Calculated properties

formula & symmetry & case & functional & result \\
\hline
ZnBe3Se4 & Cm & - & DD-r2SCANH with spin-orbit coupling & computed band gap 3.79 eV \\
Si4O7S2 & C2/c & - & DFT (r2SCAN) & volume per atom 16.4 A^3/atom \\
YTh2N2 & P-3m1 & (01-11) face & DFT (r2SCAN) & surface energy 1.07 J/m^2 \\
Ag24(NO4)(AsO4)7 & I23 & - & hybrid DFT (HSE06) & volume per atom 14.6 A^3/atom \\